HfPt2Zn (space group Fm-3m) was studied in r2SCAN meta-GGA, where its mean atomic volume equals 16.3 Å³ per atom.

CaMg3O4 (space group P6_3/mmc) was studied in r2SCAN meta-GGA, where its volumetric mass density equals 3.56 g/cm³, its energy above the lowest-energy combination of other phases equals 88 meV atom⁻¹ and its cohesive energy equals 5.27 eV/atom.

Within r2SCAN meta-GGA, Cs2H6LuNa (space group Fm-3m) is found to have an energy above the lowest-energy combination of other phases of 41 meV atom⁻¹.

Within r2SCAN meta-GGA, the (001) surface of LaCuAl3 (space group C2/m) is found to have an electron work function of 2.63 eV.

Within r2SCAN meta-GGA, the (001) facet of As2BeSi (space group P-4m2) is found to have an E_surf of 1.04 J m-2.

Within r2SCAN meta-GGA, AsSc3Se3 (space group I4_132) is found to have a theoretical bandgap of 0.24 eV.

ordered Hg0.25Cd0.75Te2 (space group R-3) was studied in r2SCAN+rVV10, where its theoretical direct band gap equals 0.60 eV.

Within HSE06+D3, TlIn2(OH)F8·H2O (space group P21/m) is found to have a theoretical direct band gap of 4.15 eV, a theoretical band-gap energy (incl. SOC) of 4.10 eV, a volumetric mass density of 4.71 g/cm³ and an energy above the lowest-energy combination of other phases of 34 meV atom⁻¹.

HfTiC2 (space group R-3m) was studied in DFT (PBEsol), where its volumetric mass density equals 9.38 g/cm³, its energy above the lowest-energy combination of other phases equals 46 meV atom⁻¹ and its D(EF) equals 0.15 per eV per atom.

Within HSE06 hybrid DFT, CuLuSe2 (space group P3m1) is found to have a theoretical bandgap of 2.09 eV.

Within r2SCAN meta-GGA, AgZn2AlTe4 (space group I-42m) is found to have a volumetric mass density of 5.43 g/cm³, an energy above the lowest-energy combination of other phases of 5 meV atom⁻¹ and a cohesive energy of 2.81 eV/atom.

Within RPA, on RPBE's structures, the (110) surface of Y2PdAu (space group Fm-3m) (sites: 2) is found to have a hydrogen adsorption energy in the random phase approximation of -0.64 eV, an E_ads^RPA(CO) of -0.88 eV and a RPA adsorption energy of H relative to that of CO of 0.25 eV.

Within r2SCAN meta-GGA, HfK2O4 (space group C2/c) is found to have a self-trapping energy EST of a hole of 1.56 eV, a separation between the STH level and the top of the valence band of 3.25 eV and an O-site self-trapped hole (STH) level above the valence band edge of 3.25 eV.

FePt2V (space group P4/mmm) was studied in r2SCAN meta-GGA, where its volumetric mass density equals 14.60 g/cm³, its energy above the lowest-energy combination of other phases equals 11 meV atom⁻¹, its cohesive energy equals 5.71 eV/atom and its D(EF) equals 0.41 per eV per atom.

Within HSE06 hybrid DFT, AsB2P (space group Pna2_1) is found to have a theoretical direct band gap of 1.82 eV.

CrMn (space group Pm-3m) was studied in r2SCAN meta-GGA, where its shear modulus equals 61 GPa and its E-modulus equals 147 GPa.

GeO4Ti (space group P2/c) was studied in r2SCANh, where its theoretical bandgap equals 3.69 eV.

Within r2SCAN+D4, BMoTe3 (space group P-3m1) is found to have a mean atomic volume of 23.9 Å³ per atom.

Within r2SCAN meta-GGA, the (115) facet of V2W (space group Fmmm) is found to have an electron work function of 4.39 eV.

Within r2SCAN+rVV10, CsNi27Ge9Te18 (space group R3m) is found to have a magnetic moment of 0.00 Bohr magnetons per atom.

Within r2SCAN+U, CrGeLiO4 (space group P4_122) is found to have a formation energy from the elements of -2.22 eV/atom.

IrSr2Zn (space group R3m) was studied in r2SCAN+rVV10, where its mean atomic volume equals 31.9 Å³ per atom.

Within HSE06+D3, Cs2Sn2Te5 (space group I-42m) is found to have a magnetic moment of 0.00 Bohr magnetons per atom.

Within r2SCAN meta-GGA, HfZrO4 (space group P21) is found to have a formation energy from the elements of -3.78 eV/atom.